We ran optB88-vdW on As substituting for Te (site 3 of 3) in a sheet of HfZr2Se3Te3 (1 in 9) and found that its work function is 5.46 eV. We ran r²SCAN on the (1 1 0) surface plane of tetragonal Ti4AuIn3 (space group P4/mmm, tetragonal) (8.3 Å thick film) and found that its work function is 4.17 eV. When the (11-20) surface plane of trigonal BaLaAl2Ge2 (space group P-3m1, trigonal) (8.6 Å thick film) is calculated with GGA-PBEsol, the work function is 3.67 eV. When the (0 0 1) surface plane of Fe3C-type Pt3Si (11.0 Å thick film) is calculated with HSE, the work function is 5.00 eV.